{"formula": "MgZnC2N4", "sg": "R-3m", "xc": "PBEsol", "hole effective mass mh* harmonically averaged over directions [mₑ]": 1.278, "shear modulus (VRH average) [GPa]": 28.20, "Hill Young's modulus EH [GPa]": 78.11, "single-crystal elastic constant C11 [GPa]": 151.5, "single-crystal elastic constant C12 [GPa]": 59.60}
{"formula": "Al8Pb", "sg": "I4/mmm", "xc": "PBEsol+D3(BJ)", "average volume per atom [Å3/atom]": 17.3}
{"formula": "TiNb2Si2", "sg": "P4/mbm", "case": "-2.25% biaxial strain in the (001) plane", "xc": "optB86b-vdW", "DOS within ~0.2 eV of EF [states/eV per atom]": 0.288}
{"formula": "tetragonal Fe4IrAl5", "sg": "P4/mmm", "case": "+0.8% biaxial strain in the (001) plane", "xc": "PBEsol", "magnetic moment [μB per atom]": 0.26}